First-principles data

At the r²SCAN level, Ge3Ir2 (C2/c, no. 15) shows an average DOS within approximately ±0.2 eV of the Fermi level of 0.194 states/eV per atom.